Computed values

Formula  Symmetry  System  Functional  Result  measured
CdS  P63mc  neutral S vacancy (site 1 of 2), 32-atom cell  DFT-r2SCAN  calculated widest gap near the Fermi level 1.518 eV; calculated gap between filled and empty levels 1.518 eV  undoped CdS (sphalerite, F-43m): band gap 2.42 eV (298 K)
Mg2TiO4  P-1  -  TM  calculated band gap 2.80 eV  -
(001) TaPd2 surface  I4/mmm  8.4 Å thick film  DFT (LDA)  density of states within about 0.2 eV of the Fermi level 0.956 states/eV per atom  -
Ta3Rh  Pm-3n  -  MGGAC  density of states within about 0.4 eV of the Fermi level 0.612 states/eV per atom  -
(100) In2AlN2As surface  Imm2  9.2 Å thick film  SOGGA  electron affinity 4.58 eV  -
Cs2Rb4Au6Sb3As  Pm  -  AM05  calculated band gap 1.10 eV  -
(010) LuBiO4 surface  C2/c  5.5 Å thick film  DFT-HSE06  electron affinity 5.30 eV  -
Hf4ZrS9Se  P3m1  neutral native Hf interstitial (Hf_i), 60-atom supercell, referenced to the pure elements  PET-OMat-S+D3(BJ) (machine-learned potential)  formation energy -1.60 eV  -